Calculated properties

[rev-vdW-DF2//r2SCAN+rVV10] HCl/GaN(10-10) adsorption system with a bare substrate, coverage 1.01 per nm², reacted: split into Cl (on Ga) and H (on N), 1 Cl-H bond opened (remark: not checked against measurements): reactive adsorption energy from the gas (negative if exothermic) = -2.88 eV
[rev-vdW-DF2//r2SCAN+rVV10] chlorinated rutile TiO2(110), with 2.6 terminal Cl and 2.6 bridging Cl per nm², etch step *TiCl2 + *O + HF(g) + HF(g) → *TiCl2-F + *O-H + HF(g) (HF splitting its H-F bond over TiCl2 and O, with a second HF as the proton's relay), at a site where one Ti atom starts bonded to O at 1.83, O at 1.84, O at 1.96, O at 2.01, Cl at 2.47, Cl at 2.50 Å, 1.15 nm² cell (remark: not checked against measurements; includes the strain of a crowded layer; sensitive to the slab's thickness): co-adsorption energy of both molecules before reaction (negative if bound) = -1.58 eV
[r2SCAN+SOC] Ni2TiIn in No. 225, r2SCAN structure (remark: the lattice has imaginary phonons at 295 K in one or more functionals): ballistic conductance per area (across the (001) plane) = 0.656 ×10¹⁵ S/m², ballistic conductance per area (across the (110) plane) = 0.725 ×10¹⁵ S/m², ballistic conductance per area (across the (111) plane) = 0.774 ×10¹⁵ S/m²
[HSE06-D3//r2SCAN+rVV10] Cl2 adsorbed on an α-cristobalite SiO2(101) slab carrying 4.9 Si-CH3 per nm², coverage 0.61 per nm², intact (remark: not checked against measurements; at best metastable, as a reacted form is lower in r2SCAN+rVV10): adsorption energy (negative if bound) = -0.25 eV
[RPBE//rev-vdW-DF2] CoH(PF3)2 adsorbed on the Si-terminated CoSi2(111) surface (remark: the same calculation in rev-vdW-DF2 missed its lab check): formation energy (against Co(s), HF(g), PH3(g) and H2(g)) = -3.40 eV
[ωB97M-V//ωB97X-D3(BJ)] gaseous GeCl2(NH2)2, name: diaminodichlorogermane: change in the cation's energy on relaxing from the neutral's geometry = -0.97 eV
[ωB97M-V/C-PCM//B3LYP-D4 with no outer waters and a literature proton hydration energy] uptake of one H2O molecule by [Ge(OH)4](aq) yielding [Ge(OH)5]⁻(aq) plus H⁺(aq) (remark: the same calculation in ωB97M-V/SMD missed its lab check): pKa at 25 °C = 11.2
[PBEsol] Y–Ti co-doped polar o-phase HfO2 (Pca2_1) with Y on 6.25% and Ti on 3.12% of cation sites, compensated by vacancies on 1.56% of O sites, stress-free, one quasi-random Hf29Y2TiO63 cell, uniform polarization reversal with oxygen crossing the cation planes, through Pbcm (remark: the same calculation in r2SCAN+rVV10 missed its lab check; real films switch at far lower fields): intrinsic coercive field from the path's steepest slope (forward) = 17.3 MV/cm, intrinsic coercive field from the path's steepest slope (backward) = 18.8 MV/cm
[RPBE//rev-vdW-DF2] reaction Rh(C2H4)2(acac)(g) + 43/4 O2(g) → Rh(s) + 7 CO2(g) + 2 CO(g) + 15/2 H2O(g), acac: acetylacetonate (remark: this method missed its lab check, putting depositions too far uphill): electronic reaction energy = -42.46 eV, reaction free energy with each gas at 1 bar (200 °C) = -45.47 eV, reaction free energy with each gas at 1 bar (300 °C) = -46.12 eV, reaction free energy with each gas at 1 bar (400 °C) = -46.76 eV
[PBE0-D3(BJ)//ωB97X-D3(BJ)] gas-phase dissociative ionization e⁻ + Si(OMe)2 → Si(OMe)⁺ + OCH3 + 2 e⁻ (remark: not checked against measurements): thermochemical threshold energy at 0 K = 10.89 eV
[r2SCAN with HSE06 band edges + a polaron self-interaction correction] ScAl7N8 in Cm, P on N's site, an ordered alloy, on the 2a site with 4 Al neighbours at a mean 1.94 Å (remark: an unsure finite-size correction; may be too deep; the host's gap may be too narrow): transition level above valence band (+6/+1) = 0.65 eV, transition level below conduction band (+6/+1) = 4.70 eV
[DD-PBE0 on HSE06 geometries] wurtzite AlN in P63mc, Ge on N's site, charge 0, spin 1/2, about C1 symmetry, nucleus: Al with 3 N at 1.88 to 1.89 Å and 1 Ge at 2.26 Å, 2.26 Å from the atom with the most spin: quadrupole coupling eQVzz/h of ²⁷Al = 3.29 MHz, net spin on the atom (in its Voronoi cell) = 0.006 electrons
[scalar-relativistic r2SCAN] an isolated pair of neutral O and Kr atoms, lowest electronic state found, spin-unrestricted: expectation value of S² (2.8 Å apart) = 2.01
[RPBE//rev-vdW-DF2] the reaction cyclo[C(CH2CH3)CH2CH2CH2CH2CH]* → cyclo[C(CH2CH3)CH2CH2CH2CHCH]* + H* on Mo(111) (remark: not checked against measurements): reaction energy (each species adsorbed separately) = -0.41 eV
[HSE06 (relaxed in HSE06)] interstitial H in amorphous InGaZnO4 (cooled at 3 K/ps), mean over sites, Fermi level at the conduction band minimum, against ½H2 (remark: a learned potential made the glass; not checked against measurements; some of its traps are shallow in r2SCAN, and may ionise in a larger cell): formation energy (charge -1) = 0.81 eV
[transition-state theory with Eckart tunneling on ωB97M-V//ωB97X-D3(BJ)] oxidative addition Ir(CH2CHCH2)(CO)3(g) + Si2H6(g) → Ir(CH2CHCH2)(SiH3)2(CO)3(g) (remark: this method missed its lab check on rates; part of the path wasn't followed, so the barrier may be higher; may be far slower at low pressure): log10 of the reaction probability per collision (100 °C, high-pressure limit) = -14.9, log10 of the reaction probability per collision (200 °C, high-pressure limit) = -12.9, log10 of the reaction probability per collision (300 °C, high-pressure limit) = -11.5, log10 of the reaction probability per collision (400 °C, high-pressure limit) = -10.6
[a collision-limit estimate on ωB97M-V//PBE0-D3(BJ)] gas-phase reaction [ZnClI]2 → 2 ZnClI (remark: not checked against measurements): log10 of an upper bound on the high-pressure rate constant in s⁻¹ (200 °C) = 7.5, log10 of an upper bound on the high-pressure rate constant in s⁻¹ (300 °C) = 9.2, log10 of an upper bound on the high-pressure rate constant in s⁻¹ (400 °C) = 10.4
[r2SCAN+rVV10 on rescaled rev-vdW-DF2 geometries] Al3Sc(111) slab with one Cl atom substituted at the Al site 2.5 Å below its Al/Sc-terminated surface (remark: the same calculation in rev-vdW-DF2 missed its lab check on pure metals): substitution energy (Cl taken from gaseous HCl minus ½ H2, Al returned to solid Al) = 1.42 eV, segregation energy (from the like site 4.9 Å deep, negative if this site is favored) = -0.43 eV
[rev-vdW-DF2//r2SCAN+rVV10] pristine Co(0001), reaction Ru(EtCp)(NC4H4) → Ru(EtCp)* + NC4H4* (Ru(EtCp)(NC4H4) = (ethylcyclopentadienyl)(pyrrolyl)ruthenium), 0.84 nm² cell (remark: r2SCAN+rVV10 missed its lab check on barriers; from a constrained structure, not a true saddle): transition-state energy (relative to the separated reactants) = -1.82 eV
[LAK + Boltzmann transport] Cl/Al3Li(111) (L1_2, 1 adatom/cell), 111 Å² surface cell (remark: the same calculation in r2SCAN missed its lab check on pure metals): diffuseness 1 - p of electron scattering (share of drift momentum lost, 0 if specular) = 0.699, added resistivity times thickness per surface of a thick film = 10.31 μΩ cm nm, diffuse-scattering cross-section per defect = 1.7 Å², rise in resistivity times thickness over the clean surface's, scaled to one defect per nm² = 0.25 μΩ cm nm
[RPBE//r2SCAN+rVV10] 4H-SiC (000-1) surface with the remaining sites H-covered, reaction Cl* + H* → HCl(g) (recombinative desorption) at two neighbouring top atoms (C-Cl and C-H), 0.98 nm² cell (remark: not checked against measurements; its electronic state is in doubt): reaction energy (to the adsorbed products, before desorption) = 3.06 eV, desorption energy of the gaseous product = -0.07 eV
[harmonic transition-state theory on RPBE//rev-vdW-DF2] Si3H8* + F* -> SiH3SiH2SiH2* + HF* step on the Ru/Si-terminated CsCl-type RuSi(110) slab (remark: an adsorbate has partly split): log10 of the backward rate constant in s⁻¹ (300 °C, per site at unit coverages) = 6.3
[PBE0-D3(BJ)/SMD//B3LYP-D4 with no outer waters] aqueous conversion of [RuF2(OH)4]²⁻ (octahedral, triplet) to [RuF2(OH)4]²⁻ (octahedral, singlet) (remark: not checked against measurements): standard Gibbs energy change at 25 °C = 76.4 kJ/mol
[r2SCAN+rVV10] amorphous Si3N4 with 4.3 F and 4.3 NH per nm², etch step (*N)SiF3 + HF(g) + HF(g) → *NH + HF(g) + SiF4(g) (HF breaking the last Si-N back bond, with a second HF as the proton's relay; once the site has reacted with 2 HF), at the Si that starts bonded to F at 1.57, F at 1.57, F at 1.58 and N at 1.68 Å, whose 1.68 Å bond breaks, 1.16 nm² cell (remark: not checked against measurements; a lower adsorbed state, with the proton already passed, may exist; one patch of a glass that a learned potential made; one site of one small amorphous model; the reference surface relaxed to a lower form; the surface is metastable, as it has a lower form): co-adsorption energy of both molecules before reaction (negative if bound) = -1.07 eV